Simulation summary

compound, functional, remark, index of refraction at 1550 nm
amorphous Sb47As15Te29S9, r2SCAN with HSE06's shift, a learned potential made the glass, 5.047
amorphous Ge27As10Se39Te24, r2SCAN with HSE06's shift, a learned potential made the glass, 3.104
Ge0.07As0.15Se0.78 glass, r2SCAN with HSE06's shift, a learned potential made the glass, 2.660
Sn0.14Ge0.36Te0.19S0.31 glass, r2SCAN with HSE06's shift, a learned potential made the glass, 4.146
Ge0.09As0.05Sb0.05Se0.81 glass, r2SCAN with HSE06's shift, a learned potential made the glass, 2.669
Ga0.17Ge0.06Sb0.27Te0.5 glass, r2SCAN with HSE06's shift, a learned potential made the glass, 4.456
Ge0.22Sb0.36S0.42 glass, r2SCAN with HSE06's shift, a learned potential made the glass, 3.648
Ge0.4Sb0.22Te0.38 glass, r2SCAN with HSE06's shift, a learned potential made the glass, 5.065
amorphous Sb35Te40Se25, r2SCAN with HSE06's shift, a learned potential made the glass, 4.578
Sb0.1Te0.85Se0.05 glass, r2SCAN with HSE06's shift, a learned potential made the glass, 4.986
Ge0.17Si0.15As0.08Se0.6 glass, r2SCAN with HSE06's shift, a learned potential made the glass, 2.443
As0.45Se0.35S0.2 glass, r2SCAN with HSE06's shift, a learned potential made the glass, 2.760